Computed values

| Crystal | Space group | System | Functional | Remark | Formation energy E_f [eV] |
|---|---|---|---|---|---|
| Y4As3Sb | #65 | neutral As monovacancy (site 1 of 2), 32-atom supercell, referenced to the pure elements | optB88-vdW | doubtful: it includes the strain energy of another functional's geometry | 3.78 |